Simulation summary

bare Cu(111), Ge atom (in Br2Ge; bonded to 2 Br, and to 3 Cu of the surface) of reacted GeBr4 (split into Br2Ge (on Cu) and 2 × Br (on Cu)), coverage 1.14 per nm² | r²SCAN+rVV10 (remark: other products may be lower) | minimum bond distance r_min(Ge–Br) 2.68 Å | maximum Ge–Br bond length 2.75 Å | shortest adsorbate–surface Ge–Cu distance 2.37 Å | Ge-Cu bond length to surface (max) 2.78 Å | height above the topmost non-hydrogen atom of the adsorbate-free surface 2.1 Å